Calculated properties

scalar-relativistic r2SCAN run on Li–Tc pair (neutral atoms, isolated), lowest-lying state found, classical elastic scattering, repulsive part of the interaction, vs. relative kinetic energy (remark: not checked against measurements) finished: transport cross-section σ_tr at E = 100 eV = 1.92 Å², transport cross-section σ_tr at E = 300 eV = 1.01 Å², transport cross-section σ_tr at E = 1000 eV = 0.443 Å², transport cross-section σ_tr at E = 3000 eV = 0.170 Å²
r2SCAN + a Boltzmann size-effect model run on Cu2Cd Laves phase (P63/mmc), (10-10) top surface, current along [-12-10], single crystal with fully diffuse surfaces (remark: not checked against measurements; its bulk resistivity comes from a calculation that missed its lab check) finished: film resistivity ρ at t = 5 nm, T = 295 K = 12.3 μΩ·cm, film resistivity ρ at t = 10 nm, T = 295 K = 9.65 μΩ·cm, film resistivity ρ at t = 20 nm, T = 295 K = 8.10 μΩ·cm